Calculated properties

r²SCAN predicts that Ni<sub>3</sub>Sb (space group P6<sub>3</sub>/mmc, #194) has a bulk modulus of 186 GPa. PET-OMat-S (machine-learned potential) predicts that La<sub>2</sub>Mn<sub>2</sub>CGa<sub>2</sub> (space group C2/m, #12) has a bulk modulus of 58 GPa. SevenNet-l3i5 (machine-learned potential) predicts that KCdN3O6 (space group R3) has a bulk modulus of 27 GPa. GGA-PBEsol gives K<sub>2</sub>CaTa<sub>2</sub>O<sub>7</sub> (space group I4/mmm, #139) a bulk modulus of 107 GPa. r²SCAN gives Au<sub>2</sub>GaGe<sub>2</sub> (space group Cmc2<sub>1</sub>, #36) a bulk modulus of 83 GPa. SevenNet-l3i5 (machine-learned potential) gives CdLaAu2Zn2 (space group No. 12) (at the lattice parameters of MgLaAu2Zn2) a bulk modulus of 77 GPa. SevenNet-0 (machine-learned potential) gives FePt<sub>4</sub>Ni<sub>2</sub>Pd (space group Pm, #6) a bulk modulus of 229 GPa. SevenNet-l3i5 (machine-learned potential) predicts that Co7NiGe4 (space group C2/m) has a bulk modulus of 200 GPa. PET-OMat-S (machine-learned potential) gives FeAu<sub>2</sub>Ga (space group Fm-3m, #225) (remark: not the ground state) a bulk modulus of 116 GPa. GAM predicts that MgHgPb2As4 (space group I-4) has a bulk modulus of 33 GPa. HSE gives Sc<sub>4</sub>AuAg<sub>2</sub>Al (space group R-3m, #166) a bulk modulus of 91 GPa. GGA-PBEsol predicts that BeNi<sub>2</sub>Si (space group P4/mmm, #123) has a bulk modulus of 205 GPa. MACE-MPA-0 (machine-learned potential) predicts that Zr<sub>3</sub>VTa<sub>6</sub>Si<sub>8</sub> (space group P1, #1) has a bulk modulus of 182 GPa. GGA-PBEsol predicts that In2Ga2S3Te (space group Pm) has a bulk modulus of 36 GPa. SevenNet-0 (machine-learned potential) predicts that KCaTa<sub>2</sub>O<sub>6</sub> (space group Cmmm, #65) has a bulk modulus of 163 GPa. HSE gives BaRuO<sub>3</sub> (space group P2<sub>1</sub>/m, #11) (constrained to the SrRuO<sub>3</sub> lattice) a bulk modulus of 203 GPa.